Crystal	Symmetry	Functional	Remark	Result
TiAg6Al6	Immm	GGA-PBEsol	-	V/N 16.9 Å3/atom
Mn2CoIn	F-43m	MACE-MPA-0 (machine-learned potential)	-	V/N 14.2 Å3/atom
TiNbCo2Cu	Ama2	HSE	doubtful: it includes the strain energy of another functional's geometry	ΔEf 0.09 eV/atom
BaPbZn2O2S2	P3m1	r²SCAN+rVV10	-	calculated direct band gap 2.727 eV
PbCdTe2	C2/m	GGA-PBEsol	-	ΔEf -0.31 eV/atom
HfMnRhCo	F-43m	GGA-PBEsol	-	bulk elastic modulus 185 GPa
Sc4RhPd2Ga	R-3m	MACE-MPA-0 (machine-learned potential)	-	bulk elastic modulus 96 GPa
BeZn6Se7	R3m	HSE	-	calculated electronic band gap 2.55 eV